First-principles data

| compound | space group | case | functional | result |
|---|---|---|---|---|
| clinopyroxene NiCaGe$_2$O$_6$ | - | (110) facet | r²SCAN+U | ionization potential 7.13 eV |
| Bi2S3 | Ia-3 | (100) surface | r²SCAN+rVV10 | surface energy 0.42 J/m2 |